When a B4Nb2ScV(010) slab in Amm2, orthorhombic (8.3-Å-thick slab) is calculated with PBE, the WF is 3.78 eV.
When a GeLiSi(11-20) slab in R3m, rhombohedral (9.7-Å-thick slab) is calculated with RPBE+D3, the WF is 4.11 eV.
We ran PBEsol on a GeRu2Si(100) slab in P21, monoclinic (9.5-Å-thick slab) and found that its WF is 4.67 eV.
We ran LDA on an atomically thin sheet of InSbSeTe2 in R3m, rhombohedral (3-layer slab) (remark: doubtful) and found that its WF is 4.58 eV.